amorphous SiO2 with 4.1 OH per nm², reaction O-[C3H9Si]* + Mn(iPr-amd)2 → O-Mn(iPr-amd)* + [C3H9Si]iPr-amd (Mn(iPr-amd)2 = bis(N,N'-diisopropylacetamidinato)manganese) at a full inhibitor layer of (dimethylamino)trimethylsilane (bound by SiMe3(NMe2) + H* → SiC3H9* + C2H7N; 2.8 per nm²), 1.45 nm² cell, gas at 10 Pa by transition-state theory on r2SCAN+rVV10 (remark: not checked against measurements; a higher saddle may lie on the way; an unconfirmed saddle; one patch of a glass that a learned potential made; the slab has a lower form; with estimated vibrations) => log10 of the net rate per site in s⁻¹ at 150 °C, for this reaction in the absence of competing ones -38.9, log10 of the net rate per site in s⁻¹ at 250 °C, for this reaction in the absence of competing ones -32.8, log10 of the net rate per site in s⁻¹ at 350 °C, for this reaction in the absence of competing ones -28.6
clean Ru(0001) surface, reaction CoCp2 → C10H9Co* + H* (by C-H scission; CoCp2 = bis(cyclopentadienyl)cobalt) at a full inhibitor layer of acetic acid (bound by AcOH → C2H3O2* + ½ H2; 7.6 per nm²), 1.57 nm² supercell, gas pressure 10 Pa by transition-state theory on r2SCAN+rVV10 (remark: not checked against measurements; from a constrained structure, not a true saddle; the final products' energy is unknown; the inhibitors move aside, over an unknown barrier; with estimated vibrations) => log10 of the net rate per site in s⁻¹ at 150 °C, for this reaction in the absence of competing ones -60.2, log10 of the net rate per site in s⁻¹ at 250 °C, for this reaction in the absence of competing ones -48.8, log10 of the net rate per site in s⁻¹ at 350 °C, for this reaction in the absence of competing ones -41.1
clean W(110) surface, reaction Hf(NMe2)4 → C8H23HfN4* + H* (by C-H scission; Hf(NMe2)4 = tetrakis(dimethylamido)hafnium) at a full inhibitor layer of dichlorodimethylsilane (bound by SiMe2Cl2 → SiC2H6* + 2 Cl*; 2.0 per nm²), 1.48 nm² supercell, gas pressure 10 Pa by transition-state theory on rev-vdW-DF2//r2SCAN+rVV10 (remark: not checked against measurements; assumes that the H is carried off; the inhibitors move aside, over an unknown barrier; with estimated vibrations) => log10 of the net rate per site in s⁻¹ at 150 °C, for this reaction in the absence of competing ones -4.3, log10 of the net rate per site in s⁻¹ at 250 °C, for this reaction in the absence of competing ones -4.7, log10 of the net rate per site in s⁻¹ at 350 °C, for this reaction in the absence of competing ones -5.0
amine-functionalized monoclinic HfO2(001) bearing 3.8 bridging NH2 and 3.8 bridging OH groups per square nanometer, reaction N-H* + MoO2Cl2 → N-MoO2Cl* + HCl, 1.06 nm² supercell, gas pressure 10 Pa by transition-state theory on rev-vdW-DF2//r2SCAN+rVV10 (remark: this method missed its lab check on sticking probabilities; a higher saddle may lie on the way; the slab has a lower form) => log10 of the net rate per site in s⁻¹ at 150 °C, for this reaction in the absence of competing ones 1.1, log10 of the net rate per site in s⁻¹ at 250 °C, for this reaction in the absence of competing ones 2.8, log10 of the net rate per site in s⁻¹ at 350 °C, for this reaction in the absence of competing ones 2.3, log10 of the net rate per site in s⁻¹ at 450 °C, for this reaction in the absence of competing ones 1.9